With r²SCAN-D4/SMD//B3LYP-D4, we obtain for the aqueous cleavage of the Ga-O bond of Ga(OH)2(H2O)-OSi(OH)3 (a cluster model of a silicate of Ga) by water (3 further explicit waters, in pure water, hydrolysis) (remark: this method missed its lab check; the change with temperature is unreliable; rough, as its top isn't a saddle; the metal has fewer neighbors than in many solids, so may react far more easily than its film; the metal may hold too few waters; ωB97M-V's barriers on metals are below measured ones; forms with a further bridge, which can be much lower, were left out) a log10 of the Eyring rate per bond in s⁻¹ (80 °C, in pure water) of 8.1 and a log10 of the Eyring rate per bond in s⁻¹ (160 °C, in pure water) of 9.0.

With ωB97M-V/C-PCM//B3LYP-D4, we obtain for the wet-etch step in which HF in water breaks the Ge-H bond of Ge(OH)3-H (3 further explicit waters, etchant at 1 mol/L, associative path) (remark: this method missed its lab check; the change with temperature is unreliable; ωB97M-V's barriers for Ge and SiGe are far above those from measured etch rates) a log10 of the Eyring rate per bond in s⁻¹ (80 °C, 1 mol/L of etchant) of -5.9.

Calculations on Si–O scission in Si(OH)3-OH by HF(aq) (no further explicit waters, etchant at 1 mol/L, associative path) with ωB97M-V/C-PCM//B3LYP-D4 (remark: this method missed its lab check; the change with temperature is unreliable) yield a log10 of the Eyring rate per bond in s⁻¹ (80 °C, 1 mol/L of etchant) of -2.8.

Calculations on the aqueous cleavage of the Si-O bond of SiF3-OSiH3 (a cluster model of SiO2) by two HF (3 further explicit waters, etchant at 1 mol/L, its parts already together, associative path) with ωB97M-V/C-PCM//B3LYP-D4 (remark: this method missed its lab check; the change with temperature is unreliable) yield a log10 of the Eyring rate per bond in s⁻¹ (80 °C, 1 mol/L of preassociated etchant) of 3.6.